When BaNiGa$_{2}$ intermetallic (space group R-3m, No. 166) is calculated with r2SCAN, the volume per atom is 23 Å³/atom.